Relaxed structures from a DFT study of a regular Si-Si bond near the interface of SiO2 on Si0.75Ge0.25(001) strained to Si

They can include metastable forms and reference structures, such as a clean host or a free molecule. Learned potentials proposed many of the starting structures, and made any amorphous part.

A reaction's end (Ge20H7O69Si113, charge +1), relaxed in r2SCAN:
209
Lattice="10.8886 0 0 0 10.8886 0 0.5327 0.1803 30.2467" pbc="T T T"
O 2.812 8.196 0.15
O 8.324 2.71 0.244
Si 4.4 4.117 0.632
Si 1.654 7.102 0.589
Si 3.934 9.318 0.62
Si 1.278 1.28 0.707
Si 9.137 9.103 0.738
Si 7.246 1.566 0.755
Si 9.441 3.779 0.828
Si 7.448 7.376 0.75
Si 2.808 5.415 1.841
Si 5.577 8.201 1.933
Si 2.824 0.038 1.962
Si 5.678 2.77 2.047
Si 8.317 5.523 1.958
Si 0.09 8.203 1.959
Si 8.286 10.849 2.088
Si 0.043 2.608 2.172
Si 4.21 1.402 3.316
Si 1.495 4.071 3.31
Si 4.199 6.775 3.251
Si 1.466 9.554 3.335
Si 6.995 4.151 3.39
Si 9.694 6.805 3.366
Si 6.846 9.549 3.398
Si 9.607 1.277 3.511
Si 2.864 8.17 4.644
Si 2.867 2.756 4.699
Ge 5.526 5.444 4.736
Si 8.289 8.185 4.699
Si 8.305 2.755 4.772
Ge 0.131 5.408 4.75
Ge 0.118 10.819 4.832
Ge 5.5 10.907 4.779
Ge 1.511 1.394 6.143
Si 4.179 4.073 6.143
Ge 1.527 6.831 6.118
Ge 6.937 6.839 6.136
Si 4.146 9.497 6.131
Ge 6.921 1.407 6.164
Si 9.653 4.059 6.172
Si 9.602 9.475 6.178
Si 5.533 2.751 7.535
Si 2.855 5.438 7.526
Si 8.293 5.428 7.513
Si 10.993 8.148 7.518
Si 5.535 8.19 7.52
Si 2.834 10.868 7.522
Si 8.282 10.881 7.532
Si 11.004 2.724 7.551
Si 4.174 1.374 8.862
Si 9.623 1.366 8.904
Si 1.499 4.069 8.89
Si 6.929 4.08 8.883
Si 4.193 6.817 8.892
Si 9.641 6.791 8.874
Si 1.466 9.505 8.875
Si 6.909 9.531 8.887
Si 8.285 8.159 10.217
Si 2.87 2.732 10.259
Si 8.273 2.741 10.271
Ge 5.558 5.432 10.283
Ge 10.989 5.407 10.271
Si 2.837 8.179 10.254
Ge 10.977 10.849 10.278
Ge 5.515 10.905 10.262
Si 9.583 9.473 11.643
Ge 1.516 1.36 11.658
Ge 6.876 1.416 11.7
Si 4.202 4.06 11.686
Si 9.614 4.067 11.68
Ge 1.501 6.796 11.68
Ge 6.96 6.825 11.69
Si 4.163 9.532 11.653
Si 10.987 2.703 12.997
Si 10.925 8.115 13.016
Si 5.549 8.224 13.003
Si 8.206 10.822 12.984
Si 2.9 5.421 13.067
Si 8.307 5.429 13.1
Si 2.84 10.855 13.082
Si 5.517 2.783 13.166
Si 9.586 1.292 14.245
Si 1.468 4.06 14.349
Si 1.415 9.437 14.333
Si 4.251 6.878 14.382
Si 6.878 9.523 14.433
Si 4.199 1.315 14.495
Si 6.96 4.128 14.53
Si 9.629 6.804 14.491
Si 10.936 10.826 15.586
Si 8.373 2.651 15.719
Si 2.8 8.154 15.711
Si 2.758 2.681 15.769
Ge 11.056 5.409 15.815
Si 8.317 8.265 15.807
Ge 5.821 5.817 15.866
Ge 5.583 10.898 15.929
H 3.957 3.718 16.049
O 1.098 1.077 16.225
Si 10.038 3.654 17.029
Si 1.774 6.575 17.107
Si 3.941 9.609 17.109
Si 9.473 9.806 17.113
Si 7.304 1.165 17.169
Si 4.299 4.759 17.215
O 2.337 2.712 17.394
Si 0.807 2.092 17.495
Ge 6.981 7.26 17.53
O 2.954 5.532 17.632
O 8.389 10.922 17.667
H 2.994 10.544 17.782
O 4.979 3.918 18.388
H 9.595 4.032 18.379
O 1.105 7.205 18.443
O 10.031 8.992 18.422
O 6.816 2.022 18.47
Si 5.336 8.598 18.635
O 0.381 1.195 18.761
Si 6.33 3.403 19.149
O 7.504 4.523 19.133
O 9.591 6.444 19.198
Si 10.644 7.691 19.188
Si 8.01 6.062 19.406
O 5.919 9.899 19.46
O 4.772 7.542 19.766
Si 10.959 1.245 20.361
O 5.868 3.12 20.646
O 9.366 1.196 20.708
O 11.062 8.156 20.673
O 0.708 2.63 20.855
O 4.652 0.811 21.05
O 7.761 6.338 20.991
Si 5.65 10.436 20.975
O 0.735 10.789 20.982
O 3.279 3.008 21.238
Si 4.576 7.681 21.384
Si 4.722 2.365 21.505
O 1.601 4.997 21.619
Si 10.955 9.457 21.635
O 7.063 10.924 21.553
O 3.049 7.29 21.726
Si 8.616 0.284 21.842
Si 1.796 3.379 21.785
O 4.962 9.208 21.786
O 9.374 9.742 21.867
O 5.528 6.671 22.193
Si 7.025 6.121 22.432
Si 2.338 6.094 22.558
O 7.004 4.561 22.882
O 5.21 2.552 23.032
O 0.801 9.179 23.032
O 8.743 1.008 23.269
O 1.515 2.84 23.275
O 3.479 5.26 23.346
O 7.701 6.99 23.614
O 1.342 6.705 23.662
Si 6.216 3.523 23.862
H 1.953 3.238 24.037
Si 0.668 8.07 24.202
O 10.018 7.755 24.483
Si 8.098 1.219 24.733
O 7.214 2.577 24.703
O 5.351 4.403 24.908
Si 3.917 5.137 24.891
Si 8.585 7.232 24.951
O 7.196 10.804 25.125
O 2.75 4.207 25.535
O 1.36 8.611 25.535
O 4.022 6.595 25.563
O 8.721 5.821 25.748
O 9.328 1.433 25.754
O 7.966 8.381 25.917
O 5.444 8.835 25.933
Si 6.884 9.569 26.144
H 2.809 10.616 26.073
O 0.754 2.702 26.377
Si 4.542 7.681 26.651
Si 2.144 9.455 26.672
Si 2.028 3.579 26.84
Si 10.156 2.245 26.874
O 9.351 3.616 27.214
Si 8.962 5.195 27.225
O 3.261 8.434 27.296
O 3.103 2.629 27.577
O 6.919 10.207 27.638
O 5.27 4.17 27.652
O 1.62 4.803 27.802
O 5.401 6.85 27.756
O 1.092 9.974 27.788
O 10.17 6.041 27.927
O 5.361 1.463 27.968
O 10.354 1.209 28.111
O 7.593 5.364 28.059
Si 4.556 2.834 28.25
Si 6.011 5.459 28.328
Si 6.146 0.249 28.713
Si 0.573 5.546 28.78
Si 11.016 10.781 28.804
O 9.904 9.759 29.408
O 1.374 6.75 29.503
O 5.099 10.206 29.529
H 7.698 7.324 29.562
O 7.215 0.948 29.696
O 4.409 3.127 29.84
O 10.918 4.467 29.846
O 5.753 5.379 29.936
H 2.333 2.406 29.965
O 0.947 0.344 30.119

A reaction's end (Ge20H7O69Si113, charge +1), relaxed in HSE06:
209
Lattice="10.8886 0 0 0 10.8886 0 0.5327 0.1803 30.2467" pbc="T T T"
O 2.821 8.188 0.178
O 8.322 2.71 0.274
Si 4.408 4.124 0.64
Si 1.663 7.094 0.61
Si 3.94 9.311 0.643
Si 1.283 1.268 0.717
Si 7.247 1.563 0.773
Si 7.461 7.375 0.78
Si 9.15 9.104 0.758
Si 9.441 3.775 0.851
Si 2.821 5.417 1.86
Si 2.82 0.025 1.98
Si 8.32 5.519 1.983
Si 0.097 8.196 1.974
Si 5.584 8.197 1.953
Si 5.676 2.766 2.056
Si 8.289 10.847 2.101
Si 0.049 2.599 2.181
Si 4.207 1.398 3.323
Si 1.502 4.064 3.316
Si 4.205 6.774 3.268
Si 6.994 4.144 3.401
Si 9.698 6.803 3.38
Si 1.468 9.544 3.351
Si 6.852 9.546 3.409
Si 9.61 1.275 3.522
Si 2.87 2.752 4.706
Ge 5.529 5.44 4.747
Si 2.869 8.166 4.657
Si 8.294 8.183 4.707
Si 8.307 2.752 4.778
Ge 0.137 5.402 4.756
Ge 0.119 10.814 4.841
Ge 5.501 10.905 4.784
Si 4.179 4.068 6.15
Ge 1.53 6.825 6.125
Ge 6.94 6.837 6.143
Si 4.149 9.495 6.138
Ge 1.512 1.392 6.15
Ge 6.923 1.404 6.169
Si 9.655 4.055 6.176
Si 9.602 9.471 6.186
Si 5.534 2.749 7.537
Si 2.858 5.433 7.531
Si 8.296 5.424 7.516
Si 10.994 8.145 7.52
Si 5.536 8.189 7.524
Si 2.836 10.864 7.526
Si 8.283 10.878 7.536
Si 11.003 2.723 7.555
Si 4.175 1.372 8.861
Si 9.621 1.365 8.904
Si 1.5 4.067 8.891
Si 6.931 4.077 8.88
Si 4.193 6.815 8.892
Si 9.641 6.79 8.873
Si 1.468 9.5 8.874
Si 6.911 9.53 8.887
Si 8.286 8.158 10.212
Si 2.871 2.73 10.254
Si 8.27 2.739 10.269
Ge 5.558 5.429 10.278
Ge 10.991 5.409 10.269
Si 2.836 8.175 10.252
Ge 10.978 10.847 10.272
Ge 5.518 10.905 10.26
Si 4.162 9.529 11.644
Si 9.583 9.472 11.636
Ge 1.518 1.356 11.65
Ge 6.873 1.417 11.703
Si 4.2 4.057 11.681
Si 9.611 4.069 11.669
Ge 1.501 6.796 11.684
Ge 6.959 6.825 11.683
Si 10.984 2.705 12.977
Si 10.923 8.123 13.014
Si 5.544 8.222 12.992
Si 8.207 10.817 12.976
Si 2.901 5.413 13.065
Si 8.305 5.428 13.088
Si 2.845 10.851 13.071
Si 5.508 2.784 13.164
Si 9.588 1.296 14.226
Si 1.464 4.046 14.335
Si 1.421 9.443 14.328
Si 4.25 6.875 14.37
Si 6.875 9.519 14.419
Si 4.19 1.31 14.492
Si 6.955 4.132 14.514
Si 9.622 6.807 14.475
Si 10.948 10.849 15.569
Si 8.368 2.651 15.69
Si 2.802 8.151 15.7
Si 2.704 2.632 15.767
Ge 11.053 5.409 15.784
Si 8.311 8.267 15.792
Ge 5.814 5.813 15.855
Ge 5.583 10.891 15.915
H 3.929 3.687 16.029
O 1.102 1.119 16.208
Si 10.02 3.668 17
Si 7.305 1.169 17.144
Si 1.771 6.567 17.085
Si 3.944 9.603 17.1
Si 9.474 9.815 17.085
Si 4.277 4.729 17.177
O 2.317 2.725 17.398
Si 0.786 2.118 17.498
Ge 6.974 7.259 17.52
O 2.947 5.524 17.6
O 8.393 10.93 17.634
H 2.994 10.542 17.76
H 9.56 4.062 18.339
O 6.82 2.035 18.437
O 4.973 3.909 18.354
O 1.09 7.193 18.415
O 10.035 8.987 18.379
Si 5.332 8.599 18.635
O 0.357 1.22 18.757
Si 6.319 3.405 19.124
O 7.489 4.529 19.122
O 9.579 6.456 19.191
Si 10.639 7.694 19.16
Si 8.003 6.062 19.401
O 5.911 9.899 19.455
O 4.776 7.549 19.769
Si 10.949 1.261 20.36
O 5.85 3.116 20.614
O 11.064 8.177 20.635
O 9.363 1.214 20.722
O 0.704 2.642 20.853
O 4.647 0.811 21.038
O 7.762 6.325 20.988
Si 5.646 10.439 20.967
O 0.728 10.803 20.963
O 3.271 3.004 21.24
Si 4.584 7.688 21.385
Si 4.716 2.364 21.487
O 7.06 10.925 21.539
O 1.605 4.998 21.632
Si 10.95 9.467 21.606
O 3.062 7.285 21.726
Si 8.611 0.283 21.837
Si 1.793 3.382 21.788
O 4.957 9.217 21.782
O 9.37 9.745 21.833
O 5.547 6.697 22.2
Si 7.035 6.124 22.434
Si 2.341 6.101 22.563
O 6.988 4.568 22.885
O 5.215 2.549 23.008
O 0.787 9.186 23.003
O 8.735 0.976 23.276
O 1.508 2.836 23.273
O 3.475 5.272 23.36
O 7.734 6.977 23.611
O 1.342 6.728 23.652
Si 6.207 3.516 23.852
H 1.927 3.239 24.038
Si 0.672 8.094 24.188
O 10.03 7.778 24.5
Si 8.093 1.216 24.734
O 7.21 2.569 24.68
O 5.331 4.369 24.907
Si 3.913 5.13 24.9
Si 8.6 7.241 24.956
O 7.192 10.812 25.152
O 2.734 4.219 25.545
O 1.382 8.656 25.5
O 4.045 6.582 25.573
O 9.326 1.452 25.745
O 8.746 5.839 25.763
O 7.961 8.388 25.909
O 5.445 8.831 25.956
H 2.833 10.633 26.113
Si 6.882 9.571 26.159
O 0.758 2.697 26.393
Si 4.543 7.672 26.663
Si 2.149 9.462 26.672
Si 10.155 2.245 26.874
Si 2.028 3.58 26.852
O 9.359 3.621 27.215
Si 8.974 5.2 27.234
O 3.25 8.419 27.287
O 3.116 2.641 27.579
O 5.295 4.161 27.666
O 6.91 10.205 27.654
O 1.615 4.789 27.825
O 5.394 6.841 27.772
O 1.081 9.962 27.781
O 10.179 6.035 27.949
O 5.356 1.46 28.001
O 10.344 1.192 28.097
O 7.6 5.376 28.057
Si 4.562 2.839 28.264
Si 6.021 5.457 28.338
Si 6.147 0.246 28.735
Si 0.577 5.537 28.804
Si 11.017 10.776 28.8
O 9.916 9.758 29.429
O 1.386 6.73 29.53
H 7.715 7.313 29.594
O 5.11 10.203 29.561
O 7.216 0.946 29.714
O 4.401 3.149 29.846
O 10.913 4.469 29.873
O 5.77 5.375 29.944
H 2.369 2.398 29.999
O 0.958 0.356 30.099

A reaction's end (Ge20H7O69Si113, charge +1), relaxed in HSE06:
209
Lattice="10.8886 0 0 0 10.8886 0 0.5327 0.1803 30.2467" pbc="T T T"
O 2.825 8.189 0.18
O 8.328 2.711 0.274
Si 4.408 4.122 0.641
Si 1.668 7.094 0.61
Si 3.942 9.312 0.65
Si 1.288 1.266 0.716
Si 7.251 1.565 0.77
Si 7.466 7.376 0.784
Si 9.154 9.105 0.762
Si 9.447 3.777 0.851
Si 2.827 5.419 1.862
Si 2.825 0.028 1.984
Si 8.329 5.521 1.984
Si 0.104 8.198 1.975
Si 5.591 8.201 1.956
Si 5.683 2.767 2.055
Si 8.296 10.85 2.101
Si 0.059 2.603 2.18
Si 4.216 1.402 3.324
Si 1.512 4.067 3.319
Si 4.213 6.777 3.269
Si 7.003 4.146 3.4
Si 9.708 6.805 3.382
Si 1.476 9.545 3.353
Si 6.861 9.55 3.412
Si 9.62 1.278 3.52
Si 2.885 2.76 4.71
Ge 5.542 5.445 4.746
Si 2.881 8.171 4.658
Si 8.307 8.189 4.708
Si 8.32 2.757 4.777
Ge 0.151 5.408 4.758
Ge 0.129 10.819 4.841
Ge 5.513 10.912 4.786
Ge 1.528 1.395 6.148
Ge 1.545 6.831 6.128
Ge 6.954 6.841 6.142
Si 4.163 9.501 6.139
Ge 6.939 1.409 6.17
Si 4.198 4.077 6.154
Si 9.67 4.059 6.175
Si 9.616 9.476 6.189
Si 5.557 2.758 7.542
Si 2.879 5.445 7.535
Si 8.314 5.431 7.515
Si 5.553 8.197 7.522
Si 11.012 8.153 7.523
Si 2.853 10.872 7.526
Si 8.301 10.887 7.538
Si 0.135 2.729 7.552
Si 4.194 1.382 8.859
Si 9.646 1.372 8.904
Si 1.524 4.072 8.886
Si 6.958 4.084 8.887
Si 4.212 6.832 8.898
Si 9.66 6.794 8.872
Si 1.487 9.511 8.877
Si 6.928 9.536 8.885
Si 8.307 8.165 10.208
Si 2.893 2.74 10.255
Si 8.311 2.751 10.275
Ge 5.581 5.441 10.275
Ge 11.016 5.412 10.262
Si 2.859 8.199 10.263
Ge 5.536 10.913 10.255
Ge 11.002 10.859 10.278
Si 9.605 9.477 11.634
Ge 1.545 1.367 11.658
Ge 6.905 1.419 11.686
Si 4.225 4.071 11.677
Si 9.664 4.07 11.684
Ge 1.52 6.801 11.674
Ge 6.984 6.834 11.68
Si 4.177 9.565 11.662
Si 11.039 2.709 13.015
Si 10.948 8.127 13.008
Si 5.563 8.237 12.979
Si 8.231 10.823 12.971
Si 5.554 2.798 13.138
Si 2.926 5.432 13.059
Si 8.346 5.437 13.074
Si 2.867 10.895 13.109
Si 9.619 1.289 14.229
Si 1.445 9.443 14.325
Si 1.526 4.063 14.377
Si 4.276 6.891 14.358
Si 6.886 9.527 14.406
Si 4.224 1.387 14.514
Si 6.993 4.141 14.483
Si 9.642 6.817 14.473
Si 10.928 10.789 15.573
Si 8.38 2.647 15.674
Si 2.826 8.156 15.703
Si 3.08 2.996 15.813
Ge 11.094 5.438 15.787
Ge 5.817 5.781 15.817
Si 8.281 8.238 15.786
Ge 5.598 10.908 15.897
O 1.062 0.992 16.296
Si 10.032 3.687 16.966
Si 4.24 4.629 17.015
Si 7.316 1.164 17.135
Si 1.817 6.572 17.11
Si 3.965 9.622 17.091
Si 9.443 9.771 17.07
Si 0.675 2.024 17.465
O 2.314 2.563 17.52
Ge 6.946 7.225 17.505
O 2.999 5.538 17.614
O 8.395 10.918 17.628
H 3.018 10.555 17.76
H 2.696 3.006 18.291
O 4.952 3.897 18.29
H 9.603 4.038 18.329
O 6.815 2.028 18.423
O 1.101 7.178 18.434
O 10.023 8.957 18.366
Si 5.334 8.594 18.628
O 11.132 1.23 18.783
Si 6.295 3.411 19.073
O 7.483 4.517 19.087
O 9.574 6.432 19.183
Si 10.632 7.673 19.154
Si 7.992 6.049 19.381
O 5.934 9.879 19.466
O 4.752 7.556 19.76
Si 10.88 1.264 20.389
O 5.815 3.135 20.569
O 11.04 8.167 20.632
O 9.303 1.224 20.766
O 0.67 2.638 20.863
O 4.629 0.818 20.986
O 7.74 6.31 20.968
Si 5.621 10.435 20.962
O 0.674 10.805 20.969
O 3.235 2.997 21.146
Si 4.691 2.371 21.436
Si 4.556 7.693 21.373
O 1.582 4.983 21.643
Si 10.909 9.455 21.599
O 7.012 10.925 21.589
O 3.037 7.272 21.712
Si 1.782 3.369 21.78
O 4.901 9.229 21.771
O 9.324 9.722 21.815
Si 8.569 0.262 21.865
O 5.533 6.716 22.191
Si 7.014 6.122 22.416
Si 2.321 6.098 22.562
O 6.952 4.564 22.863
O 5.16 2.566 22.964
O 0.751 9.184 22.996
O 8.738 0.928 23.31
O 1.569 2.793 23.262
O 3.46 5.272 23.354
O 1.324 6.729 23.649
O 7.723 6.959 23.6
Si 6.169 3.508 23.822
H 1.96 3.219 24.03
Si 0.649 8.095 24.184
O 10.01 7.775 24.499
O 7.17 2.548 24.635
Si 8.064 1.206 24.746
O 5.306 4.35 24.895
Si 3.895 5.122 24.896
Si 8.58 7.232 24.949
O 7.158 10.809 25.168
O 2.712 4.208 25.533
O 1.363 8.662 25.491
O 4.031 6.568 25.576
O 9.283 1.469 25.767
O 8.738 5.835 25.762
O 7.933 8.377 25.899
O 5.42 8.825 25.965
H 2.831 10.623 26.111
Si 6.858 9.56 26.167
O 0.741 2.692 26.397
Si 4.521 7.663 26.667
Si 2.134 9.459 26.667
Si 2.014 3.576 26.849
Si 10.137 2.25 26.887
O 9.352 3.631 27.231
Si 8.967 5.209 27.239
O 3.222 8.405 27.285
O 3.111 2.646 27.575
O 5.294 4.16 27.664
O 6.899 10.192 27.662
O 1.605 4.793 27.814
O 5.374 6.838 27.777
O 1.069 9.968 27.773
O 5.351 1.459 28
O 10.174 6.045 27.951
O 10.331 1.194 28.104
O 7.593 5.39 28.057
Si 4.557 2.839 28.262
Si 6.013 5.458 28.339
Si 6.143 0.247 28.739
Si 0.575 5.542 28.801
Si 11.011 10.778 28.803
O 9.916 9.756 29.432
O 1.391 6.73 29.529
H 7.719 7.316 29.598
O 5.105 10.21 29.567
O 7.217 0.95 29.71
O 4.398 3.15 29.845
O 10.914 4.471 29.868
O 5.768 5.374 29.945
H 2.375 2.391 29.995
O 0.959 0.357 30.098
